DFT results

| Crystal | Theory | Remark | Result |
|---|---|---|---|
| CdS(10-10)/Pt<sub>5</sub>Ga<sub>3</sub> interface | r2SCAN with HSE06 band edges | this method failed its lab check | electron barrier 0.43 eV; hole barrier 1.73 eV |
| P63/mmc Ti3AlC2(0001) on P4/nmm SrTiN2(001) | r2SCAN+rVV10 with HSE06 band edges | this method failed a lab check: a barrier's change between two metals on one substrate | electron barrier -0.12 eV; hole barrier 2.04 eV |
| NbPd<sub>3</sub>(001) on top of ZnAs<sub>2</sub>(100) | r2SCAN+rVV10 with HSE06 band edges | this method failed a lab check: a barrier's change between two metals on one substrate | electron barrier 0.28 eV; hole barrier 0.60 eV |
| 6H-SiC(000-1)/CaAu<sub>5</sub> interface | r2SCAN with HSE06 band edges | this method failed its lab check | electron barrier 0.60 eV; hole barrier 2.31 eV |
| P-6m2 NbN(10-10) on P4/nmm LaOBr(001) | r2SCAN+rVV10 with HSE06 band edges | this method failed a lab check: a barrier's change between two metals on one substrate | electron barrier 2.37 eV; hole barrier 2.66 eV |
| diamond(100)/V<sub>3</sub>B<sub>2</sub> interface | r2SCAN with HSE06 band edges | this method failed its lab check | electron barrier 3.98 eV; hole barrier 1.32 eV |
| GaN(0001)/RhGe interface | r2SCAN with HSE06 band edges | this method failed its lab check | electron barrier 0.75 eV; hole barrier 2.40 eV |
| Nb<sub>3</sub>Pt(100) on top of Mg<sub>2</sub>NF(101) | r2SCAN+rVV10 with HSE06 band edges | this method failed a lab check: a barrier's change between two metals on one substrate | electron barrier 1.18 eV; hole barrier 2.49 eV |
| Os(0001)/thortveitite-type Sc<sub>2</sub>Si<sub>2</sub>O<sub>7</sub>(111) interface | r2SCAN+rVV10 with HSE06 band edges | - | electron barrier 2.41 eV |
| MoP(10-11) on top of InF<sub>3</sub>(0001) | r2SCAN+rVV10 with HSE06 band edges | this method failed a lab check: a barrier's change between two metals on one substrate | electron barrier 0.50 eV; hole barrier 5.94 eV |
| Au(111) on MgGa2O4(001) (spinel structure) | r2SCAN+rVV10 with HSE06 band edges | - | electron barrier 2.29 eV |
| InGaAs<sub>2</sub>(110)/Cr<sub>3</sub>Si interface | r2SCAN with HSE06 band edges | this method failed a lab check: a barrier's change between two contacts on one III–V crystal; this method failed a lab check: a barrier's change between two nitrides or other such compounds on Si or Ge | electron barrier -0.19 eV; hole barrier 0.71 eV |
| Au on AlGaSb2(110) | r2SCAN with HSE06 band edges | this method failed a lab check: a barrier's change between two contacts on one III–V crystal; this method failed a lab check: a barrier's change between two nitrides or other such compounds on Si or Ge | electron barrier 0.56 eV; hole barrier 0.28 eV |
| InAlP<sub>2</sub>(001)/Y<sub>3</sub>Au<sub>2</sub> interface | r2SCAN with HSE06 band edges | this method failed its lab check | electron barrier 1.00 eV; hole barrier 1.23 eV |
| P4/mbm Nb3Si2(100) on P-4m2 Si3Ge(110) [diamond structure (100)] | r2SCAN+rVV10 with HSE06 band edges | this method failed a lab check: a barrier's change between two metals on one substrate | electron barrier 0.39 eV; hole barrier 0.44 eV |
| Ge<sub>7</sub>Sn/Pr<sub>0.7</sub>Al<sub>0.3</sub>O<sub>1.5</sub> interface | r2SCAN with hybrid band edges | a learned potential made the glass; this method failed its lab check; 4f levels left out | electron barrier 3.337 eV; hole barrier 1.992 eV |